Computed values

formula & space group & case & method & remark & mean electron effective mass [m_e] \\
\hline
gamma-selenious anhydride & Pmc2$_{1}$ & +3.6% shear, axes [001] and [100] & r²SCAN+D3(BJ) & doubtful: the differences between the cells may be largely numerical noise or rounding & 0.89 \\